First-principles data

DFT (r2SCAN) run on trigonal Li2ZrN2 (lithium zirconium nitride) [P-3m1] finished: theoretical density = 4.37 g/cm^3, formation energy with respect to competing phases = -114 meV atom⁻¹, cohesive energy of the solid = 5.00 eV atom⁻¹
DFT (r2SCAN) run on rhombohedral Mg2CdMoO6 [R3] finished: theoretical density = 5.27 g/cm^3, formation energy with respect to competing phases = 61 meV atom⁻¹, cohesive energy of the solid = 5.00 eV atom⁻¹
DFT-PBEsol run on LaScCd2In2 [P3m1] finished: theoretical density = 7.23 g/cm^3, density of states at the Fermi level = 0.24 per eV per atom
DFT (r2SCAN) run on Sc3TaC2 [R-3m] finished: theoretical density = 5.77 g/cm^3, formation energy with respect to competing phases = 54 meV atom⁻¹, cohesive energy of the solid = 6.44 eV atom⁻¹, density of states at the Fermi level = 0.66 per eV per atom
r2SCAN+rVV10 run on rhombohedral Rb4CaSb2 [R-3m] finished: theoretical density = 2.73 g/cm^3, formation energy with respect to competing phases = 214 meV atom⁻¹, cohesive energy of the solid = 2.10 eV atom⁻¹
DFT-PBEsol run on tetragonal Ra2SrCa [P4/mmm] finished: theoretical density = 4.31 g/cm^3, density of states at the Fermi level = 1.18 per eV per atom
r2SCAN+rVV10 run on orthorhombic Tl2Pd3Se4 [Fmmm] finished: theoretical density = 8.13 g/cm^3, formation energy with respect to competing phases = 17 meV atom⁻¹, cohesive energy of the solid = 3.62 eV atom⁻¹
r2SCAN+rVV10 run on tetragonal AgCd2GaTe4 [I-42m] finished: theoretical density = 5.86 g/cm^3, cohesive energy of the solid = 2.76 eV atom⁻¹
DFT (r2SCAN) run on orthorhombic BaBiS2I [P212121] finished: theoretical density = 5.30 g/cm^3, formation energy with respect to competing phases = 55 meV atom⁻¹, cohesive energy of the solid = 3.61 eV atom⁻¹
r2SCAN+D4 run on tetragonal LuOCl (lutetium oxychloride) [P4/nmm] finished: theoretical density = 7.87 g/cm^3
DFT (r2SCAN) run on monoclinic TiGeO4 [P2/c] finished: theoretical density = 5.27 g/cm^3, formation energy with respect to competing phases = 30 meV atom⁻¹, cohesive energy of the solid = 5.86 eV atom⁻¹
DFT (LDA) run on tetragonal YIrC [P42/mmc] finished: theoretical density = 10.35 g/cm^3, density of states at the Fermi level = 0.35 per eV per atom